DFT results

With transition-state theory on r2SCAN+rVV10, we obtain for the reaction Si-O + HF → Si-F + H-O of one molecule with one Si-O bond in low-density amorphous SiO2 (single typical site: bond length 1.61 Å, Si under attack with 4 O neighbors, departing O with 2 Si neighbors and a bond angle of 146°) (remark: not checked against measurements; the glass is a bond-switching model; the attacked bond doesn't fully break; no tunnelling or back reaction) a log10 of the prefactor in s⁻¹ (including the zero-point term, 900 °C) of 11.7.

With transition-state theory on r2SCAN+rVV10, we obtain for the reaction Si-O + H2 → Si-H + H-O of one molecule with one Si-O bond in carbon-bridged OSG (SiCOH) with bridging CH2:O = 1:3 (model Si32C16O48H32) (site selected as typical, Si–O distance 1.62 Å, first shell of 3 O and 1 C for the attacked Si and 2 Si for the leaving O, Si–O–Si = 138°) (remark: not checked against measurements; the glass is a bond-switching model; no tunnelling or back reaction) a log10 of the prefactor in s⁻¹ (including the zero-point term, 25 °C) of 10.6, a log10 of the rate constant in s⁻¹ (once the molecule is beside the bond, 400 °C) of -11.1, a log10 of the rate per bond in s⁻¹ (in equilibrium with the gas at 1 bar, 400 °C) of -15.7, a log10 of the prefactor in s⁻¹ (including the zero-point term, 400 °C) of 10.6, a log10 of the rate constant in s⁻¹ (once the molecule is beside the bond, 900 °C) of -2.0 and a log10 of the rate per bond in s⁻¹ (in equilibrium with the gas at 1 bar, 900 °C) of -6.3.

With transition-state theory on r2SCAN+rVV10, we obtain for the reaction Si-CH3 + HCl → Si-Cl + CH4 of one molecule with one Si-CH3 bond in amorphous carbon-doped silicon oxide (SiCOH) with a methyl/Si molar ratio of two thirds (represented by Si27C18O45H54) (attack on Si bonded to 3 O and 1 C, cleaving one 1.83 Å bond to C that carries 3 H and 1 Si, at 111°, 111° and 111° to that bond, site chosen for low TS energy) (remark: not checked against measurements; the glass is a bond-switching model; no tunnelling or back reaction) a log10 of the prefactor in s⁻¹ (including the zero-point term, 25 °C) of 11.8, a log10 of the rate constant in s⁻¹ (once the molecule is beside the bond, 400 °C) of 0.0, a log10 of the rate per bond in s⁻¹ (in equilibrium with the gas at 1 bar, 400 °C) of -5.5, a log10 of the prefactor in s⁻¹ (including the zero-point term, 400 °C) of 11.9, a log10 of the rate constant in s⁻¹ (once the molecule is beside the bond, 900 °C) of 5.0 and a log10 of the rate per bond in s⁻¹ (in equilibrium with the gas at 1 bar, 900 °C) of -0.9.

Calculations on the reaction B-N + H2O → B-OH + H-N of one molecule with one B-N bond in amorphous SiBCN containing 8 atomic percent hydrogen (modeled as Si28B24N54C8H10) (for one 1.45 Å bond chosen for a low-energy transition state, attacked B bonded to 3 N, leaving N bonded to 1 H and 2 B at 104° and 118° to that bond) with transition-state theory on r2SCAN+rVV10 (remark: not checked against measurements; the glass is a bond-switching model; other bonds change too; includes the molecule's move from another atom, where it may react more easily; the attacked bond doesn't fully break; no tunnelling or back reaction) yield a log10 of the prefactor in s⁻¹ (including the zero-point term, 25 °C) of 15.3, a log10 of the prefactor in s⁻¹ (including the zero-point term, 400 °C) of 14.3 and a log10 of the prefactor in s⁻¹ (including the zero-point term, 900 °C) of 14.1.

Calculations on the reaction Ge-O + HF → Ge-F + H-O of one molecule with one Ge-O bond in amorphous GeO2 (at one 1.73 Å bond picked for a low transition state, with the attacked Ge bonded to 4 O, and the leaving O to 2 Ge at an angle of 130° to the bond) with transition-state theory on r2SCAN+rVV10 (remark: not checked against measurements; a learned potential made the glass; other bonds change too; rough, as the saddle's unstable mode wasn't resolved; the attacked bond doesn't fully break; no tunnelling or back reaction) yield a log10 of the prefactor in s⁻¹ (including the zero-point term, 25 °C) of 13.3, a log10 of the rate constant in s⁻¹ (once the molecule is beside the bond, 400 °C) of 9.7, a log10 of the rate per bond in s⁻¹ (in equilibrium with the gas at 1 bar, 400 °C) of 7.1, a log10 of the prefactor in s⁻¹ (including the zero-point term, 400 °C) of 12.8, a log10 of the rate constant in s⁻¹ (once the molecule is beside the bond, 900 °C) of 10.8 and a log10 of the rate per bond in s⁻¹ (in equilibrium with the gas at 1 bar, 900 °C) of 6.3.

Calculations on the reaction P=O + HF → P(F)-OH of one molecule with one P=O bond in borophosphosilicate glass with three B and two P to 14 Si (modelled as Si28B6P4O75) (at one 1.45 Å bond picked as typical, with the attacked P bonded to O at 1.45, O at 1.54, O at 1.57 and O at 1.60 Å, and the double bond's O to 1 P) with transition-state theory on r2SCAN+rVV10 (remark: not checked against measurements; the glass is a bond-switching model; other bonds change too; the highest of 2 saddles; no tunnelling or back reaction) yield a log10 of the prefactor in s⁻¹ (including the zero-point term, 25 °C) of 13.3, a log10 of the rate constant in s⁻¹ (once the molecule is beside the bond, 400 °C) of 8.3, a log10 of the rate per bond in s⁻¹ (in equilibrium with the gas at 1 bar, 400 °C) of 3.0, a log10 of the prefactor in s⁻¹ (including the zero-point term, 400 °C) of 12.5, a log10 of the rate constant in s⁻¹ (once the molecule is beside the bond, 900 °C) of 9.9 and a log10 of the rate per bond in s⁻¹ (in equilibrium with the gas at 1 bar, 900 °C) of 4.0.

Calculations on the reaction La-O + H2O → La-OH + H-O of one molecule with one La-O bond in non-crystalline La2Si2O7 (attack at the La of one LaO7 unit, on a typical 2.51 Å bond whose leaving O is linked to 1 Si and 2 La at 97° and 136° to it) with transition-state theory on r2SCAN+rVV10 (remark: not checked against measurements; a learned potential made the glass; other bonds change too; no tunnelling or back reaction) yield a log10 of the prefactor in s⁻¹ (including the zero-point term, 25 °C) of 12.6, a log10 of the prefactor in s⁻¹ (including the zero-point term, 400 °C) of 13.2 and a log10 of the prefactor in s⁻¹ (including the zero-point term, 900 °C) of 13.5.

With transition-state theory on r2SCAN+rVV10, we obtain for the reaction Si-N + H2 → Si-H + H-N of one molecule with one Si-N bond in silicon-rich hydrogenated amorphous silicon nitride (SiN:H) with 13% H (modelled as Si52N56H16) (at one 1.79 Å bond picked for a low transition state, with the attacked Si bonded to 2 N and 2 Si, and the leaving N to 3 Si at angles of 112° and 115° to the bond) (remark: not checked against measurements; the glass is a bond-switching model; the attacked bond doesn't fully break; no tunnelling or back reaction) a log10 of the prefactor in s⁻¹ (including the zero-point term, 900 °C) of 12.1.

Calculations on the reaction Si-O + NH3 → Si-NH2 + H-O of one molecule with one Si-O bond in non-crystalline MgSiO3 (at a single typical bond 1.61 Å long, where the attacked silicon has 4 Si–O bonds and the leaving oxygen has 1 O–Si and 3 O–Mg bonds, the reacting one at 82°, 99° and 113° to the others) with transition-state theory on r2SCAN+rVV10 (remark: not checked against measurements; a learned potential made the glass; other bonds change too; includes the molecule's move from another atom, where it may react more easily; the attacked bond doesn't fully break; no tunnelling or back reaction) yield a log10 of the prefactor in s⁻¹ (including the zero-point term, 25 °C) of 15.3, a log10 of the prefactor in s⁻¹ (including the zero-point term, 400 °C) of 14.0 and a log10 of the prefactor in s⁻¹ (including the zero-point term, 900 °C) of 13.6.

With transition-state theory on r2SCAN+rVV10, we obtain for the reaction Si-H + HBr → Si-Br + H2 of one molecule with one Si-H bond in hydrogenated amorphous silicon carbonitride (a-SiCN:H, 39 at.% H, Si36N22C28H54 cell) (cleavage of one 1.49 Å bond chosen for a low-lying product, between an attacked Si bonded to 1 H and 3 N and a leaving H bonded to 1 Si) (remark: not checked against measurements; the glass is a bond-switching model; other bonds change too; no tunnelling or back reaction) a log10 of the prefactor in s⁻¹ (including the zero-point term, 25 °C) of 13.3, a log10 of the rate constant in s⁻¹ (once the molecule is beside the bond, 400 °C) of 8.3, a log10 of the rate per bond in s⁻¹ (in equilibrium with the gas at 1 bar, 400 °C) of -1.2, a log10 of the prefactor in s⁻¹ (including the zero-point term, 400 °C) of 13.4, a log10 of the rate constant in s⁻¹ (once the molecule is beside the bond, 900 °C) of 10.6 and a log10 of the rate per bond in s⁻¹ (in equilibrium with the gas at 1 bar, 900 °C) of 2.1.

With transition-state theory on r2SCAN+rVV10, we obtain for the reaction Si-O + H2 → Si-H + H-O of one molecule with one Si-O bond in organosilicate glass (SiCOH) with one methyl group to three Si (modelled as Si30C10O55H30) (at one 1.63 Å bond picked for a low product, with the attacked Si bonded to 3 O and 1 C, and the leaving O to 2 Si at an angle of 145° to the bond) (remark: not checked against measurements; the glass is a bond-switching model; no tunnelling or back reaction) a log10 of the prefactor in s⁻¹ (including the zero-point term, 900 °C) of 9.6.

Calculations on the reaction Si-N + HBr → Si-Br + H-N of one molecule with one Si-N bond in non-crystalline Si2N2O (one representative bond, length 1.75 Å, reacting Si center with 2 O and 2 N neighbors, departing N with 3 Si at 131° and 132° relative to the bond) with transition-state theory on r2SCAN+rVV10 (remark: not checked against measurements; a learned potential made the glass; rough, as the saddle's unstable mode wasn't resolved; no tunnelling or back reaction) yield a log10 of the prefactor in s⁻¹ (including the zero-point term, 900 °C) of 12.4.

Calculations on the reaction Si-O + HF → Si-F + H-O of one molecule with one Si-O bond in non-crystalline Al2SiO5 (one typical bond, r(Si–O) = 1.7 Å, CN(attacked Si) = 4 O, CN(leaving O) = 2 Si + 1 Al, θ at O = 92°, 139° relative to the bond) with transition-state theory on r2SCAN+rVV10 (remark: not checked against measurements; a learned potential made the glass; other bonds change too; includes the molecule's move from another atom, where it may react more easily; no tunnelling or back reaction) yield a log10 of the prefactor in s⁻¹ (including the zero-point term, 25 °C) of 13.9, a log10 of the prefactor in s⁻¹ (including the zero-point term, 400 °C) of 13.5 and a log10 of the prefactor in s⁻¹ (including the zero-point term, 900 °C) of 13.4.

With transition-state theory on r2SCAN+rVV10, we obtain for the reaction Si-O + H2O → Si-OH + H-O of one molecule with one Si-O bond in amorphous SiOCN with 11% H (modelled as Si40O40N18C10H14) (at one 1.65 Å bond picked for a low transition state, with the attacked Si bonded to 2 O and 2 N, and the leaving O to 2 Si at an angle of 134° to the bond) (remark: not checked against measurements; the glass is a bond-switching model; no tunnelling or back reaction) a log10 of the prefactor in s⁻¹ (including the zero-point term, 25 °C) of 12.8, a log10 of the rate constant in s⁻¹ (once the molecule is beside the bond, 400 °C) of 5.2, a log10 of the rate per bond in s⁻¹ (in equilibrium with the gas at 1 bar, 400 °C) of 2.9, a log10 of the prefactor in s⁻¹ (including the zero-point term, 400 °C) of 11.8, a log10 of the rate constant in s⁻¹ (once the molecule is beside the bond, 900 °C) of 7.7 and a log10 of the rate per bond in s⁻¹ (in equilibrium with the gas at 1 bar, 900 °C) of 3.8.

With transition-state theory on r2SCAN+rVV10, we obtain for the reaction Nb-O + H2O → Nb-OH + H-O of one molecule with one Nb-O bond in amorphous Nb2O5 (at one 1.91 Å bond picked as typical, with the attacked Nb bonded to 5 O, and the leaving O to 2 Nb at an angle of 151° to the bond) (remark: not checked against measurements; a learned potential made the glass; other bonds change too; includes the molecule's move from another atom, where it may react more easily; the attacked bond doesn't fully break; no tunnelling or back reaction) a log10 of the prefactor in s⁻¹ (including the zero-point term, 25 °C) of 14.1, a log10 of the prefactor in s⁻¹ (including the zero-point term, 400 °C) of 13.4 and a log10 of the prefactor in s⁻¹ (including the zero-point term, 900 °C) of 13.1.

With transition-state theory on r2SCAN+rVV10, we obtain for the reaction Si-CH3 + HF → Si-F + CH4 of one molecule with one Si-CH3 bond in a-SiC:H (42 at.% H, Si40C44H60) (for cleavage of one typical Si–C bond of length 1.86 Å, Si center bound to 4 C, departing C bound to 3 H and 1 Si, angles at C of 107°, 113° and 114° to the bond) (remark: not checked against measurements; the glass is a bond-switching model; other bonds change too; no tunnelling or back reaction) a log10 of the prefactor in s⁻¹ (including the zero-point term, 900 °C) of 12.6.